Computed values

Within r2SCAN disordered spins, MnFe3N4 (P-4m2) (transition: Curie) is found to have a mean-field Curie temperature from disordered local moments of 1363 K.